First-principles data

Crystal; Space group; Case; Functional; Remark; Result
wurtzite GaN; P63mc; O on N's site next to a vacancy of N, charge +1, spin 1/2, about Cs symmetry, nucleus: N with 4 Ga at 1.94 to 1.95 Å, 3.73 Å from the atom with the most spin, mean of 2 alike; HSE06; -; "isotropic ¹⁴N hyperfine coupling a 13.1 MHz; axial ¹⁴N hyperfine coupling b (A∥ = a + 2b) 1.44 MHz; quadrupole coupling eQVzz/h of ¹⁴N 0.38 MHz; field-gradient asymmetry η 0.53; net spin on the atom (in its Voronoi cell) 0.032 electrons; net s spin on the atom (in its PAW sphere) 0.004 electrons"
a-ZrSiO4; -; one Ne atom, at one cell's bottleneck, in a ring of 2 Zr, 3 Si and 5 O atoms, centred 1.86 Å from the nearest atom of the undisturbed glass, closest contact Ne to O 2.29 Å; r2SCAN+rVV10; "not checked against measurements; a learned potential made the glass"; "barrier to permeation (highest point of the easiest path through the glass, relative to the free gas) 1.19 eV; barrier to diffusion (highest point of the easiest path through the glass, relative to the lowest site) 1.28 eV; zero-point correction to the barrier to permeation 0.04 eV"
TiC; Fm-3m; interstitial Li; RPBE on r2SCAN geometries; not checked against measurements; solution energy (against bulk Li) 3.81 eV
(2×2)-O/Ru(0001), 0.25 ML in hcp hollow sites; -; band of the antisymmetric C-H stretch of CH3 bonded to Pt (4 modes per cell) at the reacting site after the step Pt(MeCp)Me3 → Pt(MeCp)Me2* + Me*, 1.0 nm² cell; rev-vdW-DF2; "not checked against measurements; the product may have lower forms"; infrared intensity (per cell, field normal to the surface) 8.8 km/mol